First-principles data

crystal & symmetry & method & perceptual lightness L* & a* & b* & CIELAB chroma C* \\
\hline
Y3MgZn4 & R-3m, No. 166 & r2SCAN & 77 & 2 & -1 & 2 \\
ScNbNi4Al2 & P4/mmm, No. 123 & r2SCAN & 74 & -3 & 1 & 3 \\
Co4AlS8 & F-43m, No. 216 & r2SCAN & 71 & 0.00 & 3 & 4 \\
La4ZnGaN & Cmcm, No. 63 & r2SCAN & 78 & -1 & 0.00 & 1 \\
NbGaSi & Cmcm & r2SCAN & 76 & -1 & 1 & 1 \\
TiNbAs & Pnma, No. 62 & r2SCAN & 79 & 0.00 & 4 & 4 \\
Zr6NiC4 & Cmcm, No. 63 & r2SCAN & 71 & 0.00 & 0.00 & 1 \\
Sr2Cu4Al5 & Fmmm, No. 69 & r2SCAN & 80 & 1 & 1 & 2 \\
Ta5Al3B & P6_3/mcm, No. 193 & r2SCAN & 80 & -4 & 5 & 6 \\
La3Ni2As2N3 & I4/mmm, No. 139 & r2SCAN & 63 & -1 & -2 & 2 \\
MoCr4Ga & F-43m & r2SCAN & 83 & -4 & 0.00 & 4 \\
Sr3Cu2Au4 & C2/m, No. 12 & r2SCAN & 74 & 3 & 3 & 4 \\